Computed values

Task: estimate the DFT-LDA result for VAg₂CuTe₄ (P-42m).
Answer: heat of formation -0.1 eV atom⁻¹

Q: What does r²SCAN+D4 give for AuCs₄Br₃ (Cmmm)?
A: The heat of formation is -1.7 eV atom⁻¹.